Computed values

Q: What does PBE+D3(BJ) give for MoNbS2Se2 (space group P-6m2, No. 187)?
A: The cell length a is 3.275 angstrom and the c-axis length is 12.33 angstrom.

Task: estimate the PET-MAD-S 1.6 (machine-learned potential) result for SnSi2CGe2 (space group Imm2) (remark: without LO-TO splitting).
Answer: highest optical phonon frequency at Γ 574 cm^-1

Task: estimate the LDA result for a nanosheet of ZrSnS4 (space group P2/m, No. 10) (layer number N = 1).
Answer: electron affinity χ 6.65 eV

Task: estimate the LDA result for a neutral vacancy on the S sublattice (V_{S}) in Ti2ZrSSe5 (space group P3m1, No. 156) (simulation box of 36 atoms).
Answer: DOS near EF (about ±0.4 eV) 0.376 states/eV per atom

Task: estimate the MACE-MPA-0+D3(BJ) (machine-learned potential) result for a neutral Hf interstitial in HfO2 (space group P-3m1) (27-atom cell, O-rich).
Answer: defect formation energy 9.94 eV

Q: What does r²SCAN give for a nanosheet of platinum disulfide (space group P-3m1, No. 164) (N = 3 layers)?
A: The VBM depth below vacuum is 5.61 eV.

Q: What does PBE give for the (11-20) Li2Pt surface (space group P6/mmm, No. 191) (film 8.3 angstroms in thickness)?
A: The DOS near EF (about ±0.2 eV) is 0.257 states/eV per atom.

Task: estimate the MACE-MPA-0+D3(BJ) (machine-learned potential) result for In4GaSb5 (space group Imm2, No. 44).
Answer: E_form -0.05 eV per atom

Q: What does HSE06 give for the (11-20) surface of Al2NP (space group R3m) (3.5 Å film)?
A: The computed band-gap energy is 3.60 eV.

Task: estimate the rVV10 result for TeSe5 (space group C2, No. 5).
Answer: aggregate shear-wave velocity VS 1.670 km s⁻¹ and θD from elastic constants 181.8 K

Task: estimate the PET-OMat-S (machine-learned potential) result for a Sn-for-Ga substitution (Sn_{Ga}) in gallium nitride (space group Cmc21, No. 36) (1-in-16 doping, with -1.2% equibiaxial strain parallel to (11-20)).
Answer: substitution energy E_sub 2.32 eV

Task: estimate the PBE result for the (110) chromium tetraboride surface (space group Immm, No. 71) (film 9.6 angstroms in thickness) (remark: doubtful: it includes the strain energy of another functional's geometry).
Answer: surface energy 2.37 J/m2